First-principles data

Calculations on monoclinic (P21/c) HfO2 with La on 6.25% of the cation sites, compensating vacancies on 1.56% of the O sites and uncompensated vacancies on 3.12% of the O sites (stress-free, one quasi-random Hf30La2O61 cell) with GGA-PBEsol (remark: not checked against measurements) yield a relative energy with respect to the ferroelectric Pca2_1 phase of -29.3 meV per formula unit.
With HSE, we obtain for interstitial O near the orthorhombic HfO₂(100)/amorphous SiO₂ interface (0.1 Å into the orthorhombic HfO2 from interface 1, bonded to 4 Hf at charge +1, bonded to 3 Hf at charge -2, Fermi level at the VBM of orthorhombic HfO2, against O2 molecules) (remark: one site in one model; the defect moves or rebonds away from this site; not checked against measurements) a formation energy (q = +1) of -0.54 eV and a formation energy (q = 0) of 1.11 eV.
With LAK ΔSCF on r2SCAN geometries, we obtain for an In atom (with a share of the trapped electrons; neighbours O at 2.07, 2.12, 2.17, 2.22 and 2.46 Å; nearest metal In at 2.82 Å; 2.6 Å from the defect) at an O vacancy (charge 0; the missing O was bonded to 2 In, 1 Ga and 1 Zn; nearest metals Ga at 2.2 Å, Zn at 2.2 Å, In at 2.3 Å, In at 2.6 Å and In at 3.0 Å) in amorphous indium gallium zinc oxide with an atomic ratio of In:Ga:Zn = 2:1:1 (remark: not checked against measurements; a learned potential made the glass; includes a lasting rearrangement of the glass) an In 3d core-level binding energy shift relative to the In average in the defect-free film of -0.50 eV.
With DD-PBE0 on HSE06 geometries, we obtain for a Rh substitutional on Ge in rutile GeO₂ (P4₂/mnm) (charge +1, spin 1, about D2h symmetry, nucleus: Ge with 6 O at 1.85 to 1.91 Å, 2.93 Å from the atom with the most spin, mean of 2 alike) (remark: the isotropic part lacks core polarization) an isotropic hyperfine coupling A_iso of the ⁷³Ge nucleus of 3.21 MHz and a uniaxial part (A∥ − A_iso)/2 of the Ge-73 hyperfine tensor of -0.05 MHz.
Calculations on a surface Cu atom (bonded to 8 Cu, and to N of the adsorbate; 0.1 Å above the adsorbate-free surface's top heavy atom) beside intact adsorbed NH3 on clean (100) surface of copper (adsorbate coverage of 0.99 per nm²) with r2SCAN ΔSCF on r2SCAN+rVV10 geometries yield an EB(Cu 2p3/2) (EF = 0, calibrated to one experimental line) of 932.42 eV, a ΔEB(Cu 2p3/2) relative to the substrate line of -0.39 eV, an initial-state contribution to the Cu 2p3/2 core-level shift relative to the substrate peak of -0.46 eV and a ΔBE_final(Cu 2p3/2) vs. substrate peak of 0.07 eV.
With GGA-PBEsol, we obtain for the open step along [11-2] on the N-ended (111) surface of TiN (Fm-3m) (unreconstructed, one layer high, from the vicinal (7 11 9) surface with terraces 13.4 Å wide, lowest-energy edge termination in PBEsol at midway chemical potentials, whose least coordinated atom is N with 3 neighbours, with 1 fewer N atom per period than the crystal and its terraces would have) a decrease in step formation energy per step period upon structural relaxation of -2302 meV, a total coordination deficit per step period relative to the terraces (r_cut = 2.53 Å) of 0.00, a translational period parallel to the ledge of 5.16 Å and a h_step of 2.43 Å.
With ωB97M-V//r2SCAN+rVV10, we obtain for the reaction NH3(g) + C2H5* → NH2* + C2H6(g) (exchange with a surface group; the molecule's H atom bonds to the surface group's C atom, and the rest of the molecule stays on the surface) at a surface Ga atom on otherwise clean GaN(10-10) (a neighbouring N bears H, 1.32 nm² cell) (remark: not checked against measurements; includes a rearrangement after desorption) a desorption energy of the volatile product of -0.12 eV.
Calculations on the band of the O-H stretch of weakly hydrogen-bonded OH bonded to three La (the higher in wavenumber of 2 such; one mode per cell) on hydroxylated hexagonal La₂O₃(0001) with 10.0 × 10¹⁴ OH per cm² (cell area 1.2 nm²) with rev-vdW-DF2 (remark: not checked against measurements; one of several forms of this termination) yield a per-cell infrared absorption intensity for light polarized normal to the surface of 5.7 km/mol.
Calculations on the band of the rock of CH3 bonded to Si (mixed with the torsion of OH bonded to Si; the 3rd highest in wavenumber of 3 such; 3 modes per cell) at the reacting site after the step O-H* + SiMe3(NMe2) → O-SiMe3* + HNMe2 on (0001)-oriented β-Si₃N₄ with 6.0 OH and 6.0 NH surface species per nm² (cell area 1.5 nm²) with r2SCAN+rVV10 (remark: such values missed their lab check in r2SCAN+rVV10; the product may have lower forms; less sure, as it couples to atoms that were held) yield an intensity-weighted harmonic frequency ΣI_iω_i/ΣI_i of 674 cm-1 and an ω_harm (D in place of H) of 510 cm-1.
Calculations on Si2H6 adsorbed on Ni/Si-terminated NiSi(111) precovered with 2.6 PF3 per nm² (1.16 nm² cell) with r2SCAN+rVV10//rev-vdW-DF2 (remark: the same calculation in rev-vdW-DF2 missed its lab check on clean surfaces; an adsorbed state may be short-lived; it binds differently on the clean surface) yield an E_ads − E_ads(clean surface), positive if weaker of 0.18 eV.
Calculations on a pair made of a P substitutional on Te and an Ag substitutional on Cd in zinc-blende CdTe (F4̄3m) (charge +2, atom: Te with 1 P at 2.58 Å and 3 Cd at 2.86 to 2.96 Å, 2.6 Å from the defect) with r2SCAN ΔSCF (remark: such values missed their lab check, which had only other elements) yield an EB(Te 3d) − EB(Te 3d, perfect crystal) of 1.01 eV, an initial-state contribution to the Te 3d core-level shift relative to the perfect crystal of 1.08 eV and a ΔEB(Te 3d) due to final-state effects (vs. the pristine host) of -0.07 eV.
With rev-vdW-DF2, we obtain for a 6-atom Zn nanocluster on a bare rutile TiO₂(110) support (most favorable adsorption geometry found, cluster unreacted with the surface) (remark: the same calculation in r2SCAN+rVV10 missed its lab check; depends on the slab's thickness) a −E_form per atom of the adsorbed cluster, relative to isolated adatoms (positive = stable) of 0.34 eV, an adatom detachment energy (one atom, final state an isolated adatom) of 0.29 eV, an energy per atom above the bulk-metal reference of 0.48 eV, a mean adsorption energy per atom relative to free atoms (positive = exothermic) of 0.63 eV, a splitting energy into 4-atom + 2-atom adsorbed clusters of 0.10 eV and a splitting energy into 3-atom + 3-atom adsorbed clusters of -0.43 eV.
Calculations on In₂O₃ (Ia-3) doped with tellurium to 9.5×10²⁰ cm⁻³ (3.12% of the indium sites) (periodic array of neutral dopants, site beside 6 O, at the undoped r2SCAN lattice, lowest competing form, site symmetry -3) with r²SCAN (remark: not checked against measurements) yield an energy difference from the preferred form (site symmetry 3) of 0.13 eV, a mean NN distance dNN of Te of 2.176 Å and an off-centre displacement of tellurium of 0.00 Å.
With HSE, we obtain for a pair made of interstitial H and the B vacancy in BN (F4̄3m) (charge +1, spin 3/2, about C3v symmetry, nucleus: B with 4 N at 1.53 to 1.57 Å, 1.53 Å from the atom with the most spin, mean of 6 alike) (remark: a state with opposed spins is lower; not HSE06's ground state) a ¹¹B quadrupolar coupling constant CQ of 0.29 MHz, a η_EFG of 0.21, a spin-up minus spin-down electron count in the atom's Voronoi cell of -0.006 electrons, a l = 0 projected spin population in the atom's PAW sphere of -0.005 electrons and a p-projected spin magnetization within the atom's PAW sphere of -0.013 electrons.
With HSE06 on r2SCAN+rVV10 geometries, we obtain for monolayer GaSe-type AlSe on a polar monolayer of CuInP2Se6 (√3×√3 on 1×1 cells, rotated by 30°, the polar layer strained to fit, the polar layer's dipole away from GaSe-type AlSe, which lies on its side without the Cu) (remark: not checked against measurements) a theoretical VBM–CBM gap of 1.78 eV.
With harmonic transition-state theory on rev-vdW-DF2, we obtain for Cl transfer to the surface (MoOCl₄* → MoOCl₃* + Cl*) on the Si-terminated (112) slab of tetragonal MoSi₂ with a preadsorbed H layer of 7.3 atoms nm⁻² (surface cell area 1.24 nm²) (remark: this method missed its lab check on clean surfaces' barriers; the layer rearranges into a higher form than its reference, and a lower one may exist; the saddle has no imaginary mode on a rigid slab; the surface itself rearranges; may be too fast, as any rise to the separated fragments isn't counted) a log10 of the forward rate constant in s⁻¹ at 200 °C of 9.4, a log10 of the forward rate constant in s⁻¹ at 300 °C of 10.0 and a log10 of the forward rate constant in s⁻¹ at 400 °C of 10.4.
Calculations on the band of the Si-O stretch of OH bonded to Si (mixed with the bend of OH bonded to Si; motion of the slab's own bonds; 5 modes per cell) at the reacting site before the step O-H* + GaMe3 → O-GaMe2* + CH4 on SiO₂(101) (α-cristobalite, 4.9 single silanols/nm²) (cell area 1.6 nm²) with GGA-PBEsol (remark: such values missed their lab check in r2SCAN+rVV10) yield an intensity-weighted harmonic frequency ΣI_iω_i/ΣI_i of 905 cm-1.
With PBEsol on HSE06 geometries, we obtain for a pair made of a Nb substitutional on Hf and an In substitutional on Hf in monoclinic HfO₂ (charge -1, spin 1/2, about C1 symmetry, nucleus: Nb with 7 O at 1.94 to 2.27 Å, part of the defect and with the most spin) (remark: transition-metal guests' couplings missed their lab check; the orbital term is left out, and may be large) an axial part (A∥ − A_iso)/2 of the niobium-93 hyperfine tensor of 99.4 MHz.
With PBE0-D3(BJ)//ωB97X-D3(BJ), we obtain for the reaction VCl₄(g) + Si₂Cl₆(g) → V(SiCl₃)Cl₃(g) + SiCl₄(g) (remark: not checked against measurements) a ΔH‡(298 K) relative to separated reactants on the doublet surface of 205.9 kJ/mol.
Calculations on the mean spectrum of 64 random O atoms in amorphous oxide of In and Ga in the atomic ratio 2:1 (pristine, broadened by 1 eV, energies aligned to the experimental peak of ZnO) with r2SCAN with half a core hole (remark: not checked against measurements; a learned potential made the glass) yield an oxygen K-edge photoabsorption cross section at peak 1 of 2 of 0.92 Mb and a σ_peak (O K-edge, 2nd of 2 peaks) of 0.90 Mb.
Calculations on the band of the bend of CH bonded to two C and Ru (mixed with the C-C stretch of CH bonded to two C and Ru; the 3rd highest in wavenumber of 5 such; 3 modes per cell) at the reacting site after the step O-H* + Ru(EtCp)2 → O-Ru(EtCp)* + EtCpH on hydroxylated α-Al2O3(0001), with 15.3 bridging OH per nm² (1.4 nm² cell) with r2SCAN+rVV10 (remark: such values missed their lab check in r2SCAN+rVV10; the product may have lower forms) yield an intensity-weighted harmonic frequency ΣI_iω_i/ΣI_i of 1030 cm-1.
Calculations on vacancy-mediated migration of Zn in VN (P6̄m2) (substitutional on the N site, paired with a N vacancy, chemical potentials limited by the elemental phases or spontaneous vacancy formation, competing compounds neglected) with PBEsol on r2SCAN geometries (remark: the same calculation in r2SCAN missed its lab check; an upper bound; a structure wasn't relaxed in its final electronic state; diffusion in real samples may be far faster) yield a V-rich activation energy for diffusion via equilibrium vacancies of 3.52 eV and a N-rich activation energy for diffusion via equilibrium vacancies of 6.27 eV.
With r2SCAN+rVV10, we obtain for an isolated W adatom on Ag(100) (remark: this method missed its lab check on metal adatoms) an adatom adsorption energy E_ads (gas-phase atom as zero, negative if bound) of -2.667 eV.
With r²SCAN, we obtain for an added Zn atom in TaB2 (P6/mmm) (having taken the site of one B, which it pushed off) a μ(Zn) of 0 μ_B, a relaxation volume of 20.8 Å^3 and a nearest Zn–B separation of 1.97 Å.